Simulation summary

| Crystal | Space group | Case | Functional | Remark | Result |
|---|---|---|---|---|---|
| TaOs | C2/c | - | r2SCAN | - | density of states within about 0.4 eV of the Fermi energy 0.565 states/eV per atom |
| Pd5BiAs | P4/mmm | neutral Bi-on-Pd antisite (11-fold site), 28-atom cell | r2SCAN | - | density of states within about 0.4 eV of the Fermi energy 0.501 states/eV per atom |
| cubic Co₁₁Pb₅ | Pm3̄m | - | HSE06 | - | density of states within about 0.4 eV of the Fermi energy 0.524 states/eV per atom; spin polarisation near the Fermi level -60.96 %; largest local magnetic moment (spin contribution) 1.992 μ_B |
| triclinic CuWO4 | P-1 | Ta substituting for Cu, 1 in 4 | r2SCAN | not the ground state | density of states within about 0.4 eV of the Fermi energy 0.170 states/eV per atom; net spin magnetic moment per cell 0.000 μ_B; largest local magnetic moment (spin contribution) 0.000 μ_B |
| cubic CuNi₅Se₈ | F4̄3m | Sn-for-Ni substitution (4-fold site), 20% Sn-doped | HSE06 | - | density of states within about 0.4 eV of the Fermi energy 0.454 states/eV per atom |
| monoclinic Y₂PtZn₅ | P2₁/m | Ga-for-Zn substitution (9-fold site), site fraction 1/20 | PBEsol | - | density of states within about 0.4 eV of the Fermi energy 0.478 states/eV per atom |
| monoclinic Ba₆Au₃Cu₉Zn₂As₁₀ | C2 | dopants close together | PBEsol | - | density of states within about 0.4 eV of the Fermi energy 0.308 states/eV per atom |
| orthorhombic Au₅Ag | Amm2 | - | HSE06 | doubtful | density of states within about 0.4 eV of the Fermi energy 0.258 states/eV per atom |
| tetragonal La₉ScSn₂ | P4/mmm | - | r2SCAN | - | density of states within about 0.4 eV of the Fermi energy 1.280 states/eV per atom |
| Au3Ag | Cmmm | Cu substituting for Ag, 1 in 8 | r²SCAN+SOC | - | density of states within about 0.4 eV of the Fermi energy 0.270 states/eV per atom |
| monoclinic Au₃InGaSb | P2₁/m | - | rev-vdW-DF2 | - | density of states within about 0.4 eV of the Fermi energy 0.395 states/eV per atom |
| hexagonal V₃Mo₅N₈ | P6̄m2 | Ti-for-vanadium substitution (site 1 of 2), 16.7% Ti-doped | HSE06 | doubtful: the cells may be in different spin or electronic states, so their differences needn't come from the stated change | density of states within about 0.4 eV of the Fermi energy 0.263 states/eV per atom |
| tetragonal Pd₆AgBi | P4/mmm | neutral interstitial Bi, supercell of 32 atoms | rev-vdW-DF2 | - | density of states within about 0.4 eV of the Fermi energy 0.589 states/eV per atom |
| Zr2W2C3 | R-3m | Hf substituting for W, 1 in 8 | HISS | - | density of states within about 0.4 eV of the Fermi energy 0.252 states/eV per atom |
| tetragonal Sr₂Rh₃PtGa₄ | P4̄m2 | - | r²SCAN+rVV10 | - | density of states within about 0.4 eV of the Fermi energy 0.378 states/eV per atom |
| cubic CaCo₃V₄O₁₂ | Im3̄ | neutral Co on the vanadium site, supercell of 40 atoms | r2SCAN | doubtful | density of states within about 0.4 eV of the Fermi energy 0.338 states/eV per atom; spin polarisation near the Fermi level 97.30 %; net spin magnetic moment per cell 24 μ_B; largest local magnetic moment (spin contribution) 2.435 μ_B |